DFT results

HfZrO4 in P21, interstitial Cu, an ordered alloy by HSE06 (remark: a lower state may be missing; the carriers may be the host's own; this method missed its lab check on levels) → ZPL (e⁻ capture at q = +2) 3.60 eV, reorganization energy for electron capture by the q = +2 defect 1.24 eV, average phonon energy for electron capture in charge state +2 69 meV, Huang–Rhys factor (lower bound) for electron capture in the +2 charge state 18.0, classical barrier height Eb for radiationless electron capture at defect charge +2 1.13 eV, emission maximum assuming radiative electron capture by a center of charge +2 2.36 eV
gas-phase dissociation Rh(acac)(CO) → Rh(acac) + CO, acac: acetylacetonato by PBE0-D3(BJ)//ωB97X-D3(BJ) (remark: not checked against measurements; a ground state's spin is unsure) → ΔE_diss(0 K) 2.39 eV